formula & symmetry & method & remark & result \\
\hline
orthorhombic YIn$_{2}$AlN$_{4}$ & Cmmm, no. 65 & DFT (PBEsol) & - & Hill shear modulus 102.7 GPa; Hill-averaged Young's modulus 260.8 GPa; Poisson's ratio (Voigt–Reuss–Hill average) 0.270; polycrystalline longitudinal sound velocity 6.812 km s⁻¹; transverse elastic wave velocity in the polycrystal 3.826 km s⁻¹ \\
tetragonal TiTa$_{2}$Mn & P4/mmm, no. 123 & RPA@r2SCAN & - & formation enthalpy -0.1 eV/atom \\
cubic Ti$_{3}$Ge & Pm$\bar{3}$m, no. 221 & DFT (PBEsol) & doubtful & average v$_{F}$ 2.211 10⁵ m/s \\
tetragonal RbLiS & P4/nmm, no. 129 & r2SCAN meta-GGA & - & formation enthalpy -1.4 eV/atom \\